DFT results

tetragonal SrAg5Cd (I-4m2, no. 119) (fixed SrAg5In cell) was studied in SCAN, where its density of electronic states g(E) within roughly 0.2 eV on either side of the Fermi level equals 0.383 states/eV per atom.
Within r2SCAN+D3(BJ)-ATM, BaTa2O6 (C2/m) (remark: without LO-TO splitting) is found to have a highest-frequency Γ mode without LO–TO splitting of 853 cm⁻¹.